DFT results

Task: estimate the r²SCAN+D3(BJ) result for chlorine incorporated on the oxygen sublattice in Ba2LaRuO6 (space group R-3) (1/18 substitution) (remark: not the ground state).
Answer: total spin moment per cell 8 μ_B and maximum site-projected spin moment 1.748 μ_B

Q: What does DFT (PBEsol) give for Ti8CN3 (space group P-4m2)?
A: The electronic DOS in a window of about ±0.4 eV centered on the Fermi energy is 0.527 states/eV per atom.

Q: What does HSE12s give for Bi substituting for Sn (site 4 of 6) in Sn2GeSi (space group Pm) (1 in 12)?
A: The electronic DOS in a window of about ±0.4 eV centered on the Fermi energy is 0.134 states/eV per atom.

Task: estimate the DFT (PBEsol) result for ordered AuInTe0.25Se1.75 (space group Pm).
Answer: directionally averaged hole effective mass (harmonic mean) 0.450 m_0 and energy relative to the composition-weighted average of AuInTe2 and AuInSe2 in their I-42m forms 2.559 meV per atom

Task: estimate the DFT (r2SCAN) result for NbMoN (space group P4/nmm).
Answer: unit cell dimension a 3.091 Å, length of lattice vector c 7.797 Å, ρ_calc 9.045 g/cm3, average nearest-neighbor distance 2.169 Å and shortest interatomic distance 2.152 Å
Experimentally, it has a = 3.095, c = 7.799 Å.

Task: estimate the DFT-LDA result for GaVO4 (space group Pnc2).
Answer: calculated widest band gap in the vicinity of the Fermi level 1.966 eV and calculated energy gap between occupied and unoccupied states 1.966 eV

Task: estimate the DFT (PBEsol) result for SrMgPdGe2 (space group I-4m2).
Answer: calculated energy gap 0.00 eV

Q: What does hybrid DFT (HSE06) give for the (010) surface of Au3Sb2 (space group Pbam) (16.8 Å film) (remark: doubtful)?
A: The electronic DOS in a window of about ±0.2 eV centered on the Fermi energy is 0.334 states/eV per atom.